tetragonal ordered TiPdNiIn₀.₅Al₀.₅ (P4̄m2) by GGA-PBEsol → bulk modulus 168 GPa
tetragonal HgK₂Se₄Si (I4̄2m) by PET-MAD-S 1.6 (machine-learned potential) → bulk modulus 23 GPa